{"formula": "gas-phase ion-pair formation e⁻ + HfF4(SMe2) → HfF4⁻ + Me2S⁺ + e⁻", "xc": "r2SCAN-D4//ωB97X-D3(BJ)", "remark": "not checked against measurements", "thermodynamic energy threshold E_thr at 0 K [eV]": 8.73}
{"formula": "SiO2 on Si0.75Ge0.25(001) strained to Si", "case": "Si dangling bond (backed by two Si and one Ge, a model of the Pb1 centre) near the interface, 1.0 Å into the Si0.75Ge0.25 from interface 1, total charge 0, reaction: Si-H + H′2 → Si-H′ + HH′", "xc": "r2SCAN+rVV10 + transition-state theory with a kT/h prefactor", "remark": "one path at one site in one model; the same calculation in HSE06 missed its lab check", "log10 k_f (k_f in s⁻¹, ZPE-corrected) at 125 °C": -18.7, "log10 k_f (k_f in s⁻¹, ZPE-corrected) at 400 °C": -5.6, "log10 k_−1 (k_−1 in s⁻¹, reverse step, ZPE-corrected) at 125 °C": -21.0, "log10 k_−1 (k_−1 in s⁻¹, reverse step, ZPE-corrected) at 400 °C": -6.9}